First-principles data

We ran MACE-MPA-0 (machine-learned potential) on neutral Al_Cr (site 1 of 4) in AlCr8Zr3 [P3m1] (36-atom cell, from the pure elements) and found that its formation enthalpy is -0.6 eV.
When the (100) surface of Bi2Ca2Sr2S [I4/mmm] (10.3 Å film) is calculated with PET-MAD-S 1.6 (machine-learned potential), the surface energy σ is 0.6 J m-2.
We ran DFT-HSE06 on the (110) surface of CuBaAs [I41md] (9.4 Å film) and found that its EA is 2.6 eV.
We ran DFT-HSE06 on Ag_Cu in ordered CuIn0.5Ga0.5S2 [I-42m] (1 in 8) and found that its calculated largest spacing between adjacent energy levels near the Fermi level is 1.448 eV and its calculated gap between the highest occupied and lowest unoccupied levels is 1.448 eV.
We ran DFT (LDA) on neutral Vac_Ga (site 2 of 8) in ordered GaP0.875As0.125 [P1] (32-atom cell) (remark: doubtful) and found that its total magnetic moment per cell is 0.000 Bohr magnetons and its maximum local spin moment is 0.000 Bohr magnetons.
We ran vdW-DF on PdSrSi [P213] and found that its average DOS within approximately ±0.4 eV of the Fermi level is 0.311 states/eV per atom.
When Cs2HgSnTe4 [I-42m] is calculated with DFT-HSE06, the volume per atom is 41 Å³ per atom.
We ran optB88-vdW on ordered NbW0.5Mo0.5Se4 [P1] and found that its average DOS within approximately ±0.4 eV of the Fermi level is 0.541 states/eV per atom.